DFT results

According to DFT-PBEsol, CsCl-type RhIn (Pm-3m) has a density of electronic states g(E) within roughly 0.2 eV on either side of the Fermi level of 0.552 states/eV per atom, a mean magnitude of the group velocity on the Fermi surface of 3.834 10⁵ m/s and a T_m of 1791 K. At the MEAM (force field) level, CoPd (P-6m2) (+1.2% uniaxial strain along [11-20]) shows a volume per atom of 13.2 Å^3/atom. At the DFT-PBEsol level, ClCu3S3Te (R3m) shows a CBM effective mass of 0.58 mₑ. According to DFT-PBE, Ba2NbO6Sn (P4/mmm) (-0.75% biaxial strain in the (001) plane) (remark: doubtful) has a density of electronic states g(E) within roughly 0.2 eV on either side of the Fermi level of 0.141 states/eV per atom. According to PET-OMAD-S (machine-learned potential), AgAuLi2Sn2 (P-6m2) (remark: without LO-TO splitting) has a top zone-centre optical mode of 323 1/cm. According to rev-vdW-DF2, InGaCl2Br2 (C2/m) has a ⟨d⟩ from the In site to its 10 NNs of 3.465 angstrom. According to DFT-PBE, an atomically thin sheet of BiSb3Te6 has an ionization energy of 4.51 eV. At the PBE+U level, CuFeO12V4 (C2) shows a magnetic moment of 0.28 μB/atom.